DFT results

tetragonal Bi2O2Te (bismuth oxytelluride) [I4/mmm], N-for-Te substitution (N_{Te}), site fraction 1/5 | PBEsol | lattice parameter along the a axis: 3.915 Å | unit cell dimension c: 12.54 Å | average bond length at the dopant site (22 nearest neighbors): 3.646 Å | lattice volume change on a per-atom basis: -3.258 %
triclinic Ba6PtAs2 [P-1], Pd-for-Pt substitution (Pd_{Pt}), site fraction 1/4 | r2SCAN | lattice parameter along the a axis: 4.719 Å | unit-cell parameter b: 9.655 Å | unit cell dimension c: 10.74 Å | average bond length at the dopant site (6 nearest neighbors): 3.220 Å | lattice volume change on a per-atom basis: 0.248 %
hexagonal MoN2 (molybdenum dinitride) [P-6m2], vanadium-for-Mo substitution, site fraction 1/12 | r2SCAN | lattice parameter along the a axis: 2.897 Å | unit cell dimension c: 3.867 Å | average bond length at the dopant site (6 nearest neighbors): 2.039 Å | lattice volume change on a per-atom basis: -0.881 %
monoclinic VSnS4 [C2/m] | rVV10 | lattice parameter along the a axis: 23.36 Å | unit-cell parameter b: 3.523 Å | unit cell dimension c: 6.392 Å | volumetric mass density: 3.898 g/cm³ | mean NN distance: 2.417 Å | β angle of the conventional unit cell: 105.2 degrees
tetragonal ZrGaAl2 [P4/mmm], Sc-for-Zr substitution (Sc_{Zr}), site fraction 1/8 | r2SCAN | lattice parameter along the a axis: 4.068 Å | unit cell dimension c: 4.088 Å | average bond length at the dopant site (12 nearest neighbors): 2.866 Å | lattice volume change on a per-atom basis: -0.118 %
Zr4CoP [P4/mcc] | r2SCAN | lattice parameter along the a axis: 6.380 Å | unit cell dimension c: 5.465 Å
Cs2CuMnCl6 [I4/mmm] | r2SCAN | lattice parameter along the a axis: 7.211 Å | unit cell dimension c: 9.935 Å | volumetric mass density: 3.838 g/cm³ | mean NN distance: 2.587 Å | mean nearest-neighbour distance of Cl: 2.350 Å
monoclinic HfNbNiGe2 [C2/m], Pt-for-Ni substitution (Pt_{Ni}), site fraction 1/6 | r2SCAN | lattice parameter along the a axis: 9.697 Å | unit-cell parameter b: 3.927 Å | unit cell dimension c: 9.486 Å | average bond length at the dopant site (4 nearest neighbors): 2.463 Å | lattice volume change on a per-atom basis: 1.546 %
trigonal Mg3RhPt2In3 [P31m] | PBEsol | lattice parameter along the a axis: 7.682 Å | unit cell dimension c: 3.154 Å
Ca3Al2As4 [C2/c], Sn substituting for Al, 1 in 8 | r2SCAN | lattice parameter along the a axis: 13.01 Å | unit-cell parameter b: 10.20 Å | unit cell dimension c: 6.686 Å | average bond length at the dopant site (4 nearest neighbors): 2.674 Å | lattice volume change on a per-atom basis: 1.854 %
Sc2Ni [Fd-3m], Fe substituting for Ni, 1 in 8 | r2SCAN | lattice parameter along the a axis: 12.05 Å | average bond length at the dopant site (12 nearest neighbors): 2.843 Å | lattice volume change on a per-atom basis: -0.428 %
cubic IrSn2 [Fm-3m] | r2SCAN | lattice parameter along the a axis: 6.368 Å | volumetric mass density: 11.05 g/cm³ | mean NN distance: 2.758 Å | minimum distance between any two atoms: 2.758 Å; vs experimental value: a = 6.338 Å (fluorite type)